Computed values

With LDA, we obtain for SnGe (P63/mmc) (at 4.5 GPa) a density of states at the Fermi level of 0.460 states/eV per atom. Calculations on AlBNAs (P3m1) with LDA yield a compression modulus of 156 GPa.